Computed values

At the PBE+D3(BJ) level, β-vanadium pentoxide [P21/m, #11] (remark: doubtful) shows a conduction-band effective mass of 1.05 m_0.
At the GGA-PBE level, monoclinic ordered Mg3Ga0.5Al1.5O6 [Cm, #8] shows a conduction-band effective mass of 0.33 m_0.
According to GGA-PBEsol, tetragonal LaSiGeTaO8 [I-4m2, #119] (remark: doubtful) has a conduction-band effective mass of 2.00 m_0.
At the WC level, hexagonal germanium dioxide shows a conduction-band effective mass of 0.41 m_0.
According to PBE+U, orthorhombic Cu2Ag2SO [Cmm2, #35] has a conduction-band effective mass of 0.42 m_0.
According to GGA-PBEsol, orthorhombic LaLuZr2O7 [Imma, #74] has a conduction-band effective mass of 0.63 m_0.
According to GGA-PBEsol, tetragonal KLaTi2O6 [I-42m, #121] has a conduction-band effective mass of 1.03 m_0.
According to GGA-PBE, orthorhombic ordered W0.5Mo0.5O3 [Pmn21, #31] has a conduction-band effective mass of 0.76 m_0.
According to GGA-PBEsol, rhombohedral ordered Mg0.4Cd0.4Hg0.2S [R3m, #160] has a conduction-band effective mass of 0.13 m_0.
At the r2SCAN meta-GGA level, a two-dimensional crystal of trigonal ScAgP2S6 [P-31c, #163] (1 layer thick) shows a conduction-band effective mass of 6.37 m_0.
At the PBE+D3(BJ) level, a two-dimensional crystal of rhombohedral ordered GaTe0.5Se0.5 [R3m, #160] (3 monolayers) shows a conduction-band effective mass of 0.14 m_0.
According to GLLB-SC, Mo2S3Te [Cm] has a conduction-band effective mass of 0.74 m_0.
According to GGA-PBE, monoclinic MgCdZn4O6 [Cm, #8] has a conduction-band effective mass of 0.16 m_0.
According to GGA-PBEsol, rhombohedral ordered Mg0.5Zn0.5S [R3m, #160] has a conduction-band effective mass of 0.19 m_0.
According to r²SCAN+D3(BJ), monoclinic Ga3PAsSb [Cm, #8] has a conduction-band effective mass of 0.05 m_0.
According to r2SCAN meta-GGA, cubic ordered Mg0.75Cd0.25O [P-43m, #215] has a conduction-band effective mass of 0.31 m_0.
According to GGA-PBEsol, trigonal ordered Sn0.5Si0.5O2 [P321, #150] has a conduction-band effective mass of 0.49 m_0.
According to r2SCAN meta-GGA, Ti2Pt2GeSi [R3m] has a conduction-band effective mass of 0.57 m_0.
According to DFT-LDA, Ba4Se3S5 [P1] (remark: doubtful) has a conduction-band effective mass of 0.25 m_0.
According to GGA-PBEsol, rhombohedral ordered AlAs0.125P0.375Sb0.5 [R3m, #160] has a conduction-band effective mass of 0.18 m_0.
At the GGA-PBEsol level, monoclinic MgCd2Zn3O6 [Cm, #8] shows a conduction-band effective mass of 0.12 m_0.
At the PBE+D3 level, monoclinic ordered Zn0.75Cd0.25Te0.25Se0.5S0.25 [Cm, #8] shows a conduction-band effective mass of 0.10 m_0.
At the GGA-PBEsol level, MgCdZn3O5 [Cm] shows a conduction-band effective mass of 0.15 m_0.
According to GGA-PBE, orthorhombic KSi3P3 [Pnma, #62] has a conduction-band effective mass of 0.35 m_0.